{"compound": "HfC", "space_group": "Fm3̄m", "system": "Ta incorporated on the Hf sublattice, chemical potentials bounded by the elemental phases or spontaneous vacancy formation, competing compounds not considered", "method": "r2SCAN", "remark": "not checked against measurements", "heat of solution of bulk tantalum at the Hf-rich limit [eV]": -0.48, "heat of solution of bulk tantalum at the C-rich limit [eV]": -1.93}